First-principles data

freestanding GaSe monolayer with one Se atom replaced by O2 | rev-vdW-DF2 (remark: not checked against measurements) | defect formation energy in the neutral charge state, with chemical potentials set by O2 gas and solid Se: -3.85 eV
In on Mo's site in free-standing monolayer 2H-MoS2 | r2SCAN+rVV10 (remark: a lower bound, as the guest's own compounds aren't counted; not checked against measurements) | neutral defect formation energy under Mo-rich conditions, with μ_In referenced to solid In: 5.13 eV | neutral defect formation energy under S-rich conditions, with μ_In referenced to solid In: 2.36 eV
Si_Se in free-standing monolayer 1T-PtSe2 | rev-vdW-DF2 (remark: a lower bound, as the guest's own compounds aren't counted; not checked against measurements) | energy of formation when neutral, platinum-rich, taking silicon from its diamond-structure crystal: 0.38 eV | energy of formation when neutral, selenium-rich, taking silicon from its diamond-structure crystal: 0.82 eV
V_Mo–Vac_Se defect complex in free-standing monolayer 2H-MoSe2 | HSE06 (remark: a hybrid suits the metal reservoir poorly; not checked against measurements) | formation energy when neutral (from bcc V, bcc Mo and solid Se): 2.70 eV